{"formula": "pristine Mo(110)", "case": "reaction MoO2(acac)2 → MoO(acac)2* + O* (MoO2(acac)2 = bis(acetylacetonato)dioxomolybdenum) at a full inhibitor layer of butanethiol (bound by BuSH → C4H9S* + ½ H2; 5.9 per nm²), supercell area of 1.54 nm²", "xc": "r2SCAN+rVV10", "remark": "not checked against measurements; from a constrained structure, not a true saddle", "transition-state energy (relative to the separated reactants) [eV]": 4.96, "activation barrier (from the adsorbed state) [eV]": 5.78, "shift of the transition-state energy by the inhibitor (inhibited less uninhibited surface, each at its best site) [eV]": 11.30}
{"formula": "β-Si3N4(0001) with 6.0 OH and 6.0 NH per nm²", "case": "reaction N-H* + Hf(NMe2)4 → N-Hf(NMe2)3* + HNMe2 (Hf(NMe2)4 = tetrakis(dimethylamido)hafnium) at a full inhibitor layer of bis(dimethylamino)dimethylsilane (bound by SiMe2(NMe2)2 + H* → SiC4H12N* + C2H7N; 2.0 per nm²), 1.50 nm² cell", "xc": "rev-vdW-DF2//r2SCAN+rVV10", "remark": "not checked against measurements; a surface atom is drawn up, over an unknown barrier; from a constrained structure, not a true saddle; other bonds change too; the slab has a lower form", "transition-state energy (relative to the separated reactants) [eV]": 4.57, "activation barrier (from the adsorbed state) [eV]": 5.12, "shift of the transition-state energy by the inhibitor (inhibited less uninhibited surface, each at its best site) [eV]": 4.73}
{"formula": "Cu2O(100) model of the Cu native oxide, with 5.6 bridging OH sites per nm²", "case": "reaction O-[C6H11]* + HfCl4 → O-HfCl3* + [C6H11]Cl at a full inhibitor layer of 3-hexyne (bound by hexyne + H* → C6H11*; 2.8 per nm²), less one molecule per cell,, supercell area of 1.43 nm²", "xc": "r2SCAN+rVV10", "remark": "not checked against measurements; a higher saddle may lie on the way; a surface atom is drawn up, over an unknown barrier; an unconfirmed saddle; other bonds change too", "transition-state energy (relative to the separated reactants) [eV]": 2.19, "activation barrier (from the adsorbed state) [eV]": 3.62}
{"formula": "dried a-SiO2 with strained, exposed Si sites and 1.4 free OH/nm²", "case": "reaction HfCl4 → HfCl3* + Cl* at a full inhibitor layer of butanethiol (bound by BuSH → C4H9S* + H*; 0.7 per nm²), supercell area of 1.45 nm²", "xc": "optB88-vdW//r2SCAN+rVV10", "remark": "not checked against measurements; from a constrained structure, not a true saddle; one patch of a glass that a learned potential made; the slab has a lower form", "transition-state energy (relative to the separated reactants) [eV]": -0.95, "activation barrier (from the adsorbed state) [eV]": 0.10, "shift of the transition-state energy by the inhibitor (inhibited less uninhibited surface, each at its best site) [eV]": -0.09}
{"formula": "bare Cu(111)", "case": "reaction Zr(NMe2)4 → Zr(NMe2)3* + NMe2* (Zr(NMe2)4 = tetrakis(dimethylamido)zirconium) at a full inhibitor layer of acetic acid (bound by AcOH → C2H3O2* + ½ H2; 6.7 per nm²), 1.48 nm² cell", "xc": "r2SCAN+rVV10", "remark": "not checked against measurements; an unconfirmed saddle; the inhibitors move aside, over an unknown barrier", "transition-state energy (relative to the separated reactants) [eV]": 0.75, "activation barrier (from the adsorbed state) [eV]": 1.34, "shift of the transition-state energy by the inhibitor (inhibited less uninhibited surface, each at its best site) [eV]": 2.25}
{"formula": "pristine Ru(0001)", "case": "reaction Hf(MeCp)2Me(OMe) → C14H19HfO* + H* (by C-H scission; Hf(MeCp)2Me(OMe) = methoxo(methyl)bis(methylcyclopentadienyl)hafnium) at a full inhibitor layer of butanal (bound by butanal → C4H7O* + ½ H2; 3.8 per nm²), supercell area of 1.57 nm²", "xc": "rev-vdW-DF2//r2SCAN+rVV10", "remark": "not checked against measurements; the inhibitors move aside, over an unknown barrier", "transition-state energy (relative to the separated reactants) [eV]": 1.05, "activation barrier (from the adsorbed state) [eV]": 1.76, "shift of the transition-state energy by the inhibitor (inhibited less uninhibited surface, each at its best site) [eV]": 2.78}
{"formula": "clean TiN(100)", "case": "reaction Ru(tmm)(CO)3 → Ru(tmm)(CO)2* + CO* (Ru(tmm)(CO)3 = tricarbonyl(trimethylenemethane)ruthenium) at a full inhibitor layer of ethanol (bound by EtOH → C2H5O* + ½ H2; 6.7 per nm²), supercell area of 1.78 nm²", "xc": "r2SCAN+rVV10", "remark": "not checked against measurements", "transition-state energy (relative to the separated reactants) [eV]": 1.98, "shift of the transition-state energy by the inhibitor (inhibited less uninhibited surface, each at its best site) [eV]": 2.75, "reaction energy (from the separated reactants to the adsorbed products) [eV]": 0.85}
{"formula": "amorphous HfO2 surface bearing 6.7 OH groups per nm²", "case": "reaction [C4H9S]* + HfCp2Cl2 → Cl* + [C4H9S]Hf(C5H5)2Cl (HfCp2Cl2 = dichlorobis(cyclopentadienyl)hafnium) at a full inhibitor layer of butanethiol (bound by BuSH + OH* → C4H9S* + H2O; 3.3 per nm²), less one molecule per cell,, supercell area of 1.19 nm²", "xc": "ωB97M-V//r2SCAN+rVV10", "remark": "not checked against measurements; from a constrained structure, not a true saddle; one patch of a glass that a learned potential made; the constraint may raise the top; the products lie above the transition state", "transition-state energy (relative to the separated reactants) [eV]": -0.11}
{"formula": "pristine W(110)", "case": "reaction WCl5 → WCl5* (between the inhibitors) at a full inhibitor layer of bis(dimethylamino)dimethylsilane (bound by SiMe2(NMe2)2 → SiC4H12N* + C2H6N*; 1.3 per nm²), supercell area of 1.48 nm²", "xc": "optB88-vdW//r2SCAN+rVV10", "remark": "not checked against measurements; the top may be a constrained point on the way into the layer", "transition-state energy (relative to the separated reactants) [eV]": -1.03}
{"formula": "vitreous Zr2Al2O7", "case": "reaction Al-O + NH3 → Al-NH2 + H-O of one molecule with one Al-O bond, local environment of one typical 1.78 Å bond: 5 O around the attacked Al, 2 Al and 1 Zr around the leaving O, whose remaining bonds make 95° and 136° with that bond", "xc": "PBE0-D3(BJ) on r2SCAN+rVV10 geometries", "remark": "barely checked against measurements; a learned potential made the glass; other bonds change too; probably about 0.2 eV too low, to judge by coupled cluster on molecules; the search is unsure in glasses with a metal; the attacked bond doesn't fully break; includes a lasting rearrangement of the glass", "transition-state energy (relative to the free gas and the empty glass) [eV]": 2.32}
{"formula": "amorphous Al2O3 with 7.2 OH per nm²", "case": "reaction O-H* + HfCl4 → O-HfCl3* + HCl at a full inhibitor layer of (dimethylamino)trimethylsilane (bound by SiMe3(NMe2) + H* → SiC3H9* + C2H7N; 2.7 per nm²), 1.11 nm² cell", "xc": "r2SCAN+rVV10", "remark": "not checked against measurements; one patch of a glass that a learned potential made; the slab has a lower form", "transition-state energy (relative to the separated reactants) [eV]": -0.04, "activation barrier (from the adsorbed state) [eV]": 0.73, "shift of the transition-state energy by the inhibitor (inhibited less uninhibited surface, each at its best site) [eV]": 1.65, "reaction energy (from the separated reactants to the adsorbed products) [eV]": -0.22, "reaction energy (from the separated reactants to the separated products) [eV]": -0.18}
{"formula": "amorphous Si4O5N2", "case": "reaction Si-O + NH3 → Si-NH2 + H-O of one molecule with one Si-O bond, at one 1.65 Å bond picked for a low transition state, with the attacked Si bonded to 2 O and 2 N, and the leaving O to 2 Si at an angle of 91° to the bond", "xc": "PBE0-D3(BJ) on r2SCAN+rVV10 geometries", "remark": "barely checked against measurements; a learned potential made the glass; probably about 0.2 eV too low, to judge by coupled cluster on molecules", "transition-state energy (relative to the free gas and the empty glass) [eV]": 0.15, "activation barrier (from the molecule's lowest state beside the bond) [eV]": 0.62}
{"formula": "amorphous TiO2 with 4.1 OH per nm²", "case": "reaction [C5H5N]H* + Hf(NMe2)4 → [C5H5N]Hf(NMe2)3* + HNMe2 (Hf(NMe2)4 = tetrakis(dimethylamido)hafnium) at a full inhibitor layer of pyridine (bound by pyridine + H* → C5H6N*; 1.4 per nm²), 1.46 nm² cell", "xc": "r2SCAN+rVV10", "remark": "not checked against measurements; a lower path may exist; one patch of a glass that a learned potential made; the reference layer relaxed to a lower form; the top may be a constrained point on the way into the layer", "transition-state energy (relative to the separated reactants) [eV]": -0.53}
{"formula": "hydroxylated m-ZrO2(-111) surface (4.5 bridging OH/nm²)", "case": "reaction O-H* + Ru(tmm)(CO)3 → O-Ru(CO)3(tmm·H)* (Ru(tmm)(CO)3 = tricarbonyl(trimethylenemethane)ruthenium) at a full inhibitor layer of butanal (bound by butanal + H* → C4H9O*; 3.0 per nm²), less one molecule per cell,, supercell area of 1.33 nm²", "xc": "optB88-vdW//r2SCAN+rVV10", "remark": "not checked against measurements; from a constrained structure, not a true saddle; the true top may be higher", "transition-state energy (relative to the separated reactants) [eV]": -0.04, "activation barrier (from the adsorbed state) [eV]": 1.07, "shift of the transition-state energy by the inhibitor (inhibited less uninhibited surface, each at its best site) [eV]": -0.17}